DFT results

DFT-r2SCAN run on baddeleyite-type hafnium dioxide, Nb–O complex (Nb_Hf–Oᵢ), charge -1, atom: Nb with 8 O at 1.94 to 2.44 Å, part of the defect finished: net Bader charge on Nb in the ground state = 2.78 e
DFT-r2SCAN run on titanium trialuminide (TiAl₃) (I4/mmm), Nb on the Al site (NbAl), energetically preferred site among the inequivalent ones finished: Nb Bader charge = -0.25 e, Nb site moment, m(Nb) = 0 μ_B, Ω_rel = 3.6 Å³, minimum Nb-Ti distance = 2.77 Å, minimum Nb-Al distance = 2.87 Å
DFT-r2SCAN run on nickel monoaluminide (NiAl) (Pm3̄m), Nb diffusion via vacancies, substitutional on the Ni site, paired with V_Ni finished: QTAIM charge of Nb in the ground-state configuration = -1.04 e, magnetic moment of Nb in the lowest-energy state = 0.77 μ_B, defect relaxation volume in the ground state = 9.2 Å³, minimum Nb-Al distance in the ground state = 2.60 Å, minimum Nb-Ni distance in the ground state = 2.86 Å